cubic BAs in F-43m, interstitial K by DD-RSH-CAM (remark: this charge state isn't settled) => minimum K–As interatomic distance in charge state -1 2.44 Å